crystal & space group & system & theory & remark & result & experiment \\
\hline
CdMg4S5 & Cm & neutral Mg vacancy (site 2 of 4), 30-atom cell & DFT-r2SCAN & - & mean outward shift of the defect site's first shell of neighbours 0.093 Å; largest shift of a host atom 0.110 Å & - \\
VSnSe$_4$ & P2/m & isolated sheet, 1-layer & PBE+D3(BJ) & - & cleavage energy 0.48 J/m2 & - \\
AuIn2 & Fm-3m & (110) surface, 4.6 Å film & DFT-r2SCAN & doubtful & density of states within about 0.2 eV of the Fermi level 0.520 states/eV per atom & - \\
Tl3AsSe3 & R3m & - & HSE06@PBE & - & theoretical band gap 0.72 eV & band gap 1.3 eV \\
TiNbO$_4$(010) slab & Cmmm & 13.6-Å-thick slab & DFT-PBE & - & density of states within about 0.2 eV of the Fermi level 0.590 states/eV per atom & - \\
bcc Fe(110) slab & Im$\bar{3}$m & 11.8-Å-thick slab & DFT-r2SCAN & - & net magnetic moment 2.63 μB/atom & - \\
Hf$_4$S$_4$Te$_3$Se & P1 & - & r2SCAN+D3(BJ) & - & volume 26.2 Å³/atom & - \\
FeCo$_2$Pd(110) slab & P4mm & 3.7-Å-thick slab & DFT-PBE & - & mean distance to the nearest neighbour 2.390 Å; distance between the film's outermost nuclei 1.972 Å; shortest distance between two atoms 2.311 Å & - \\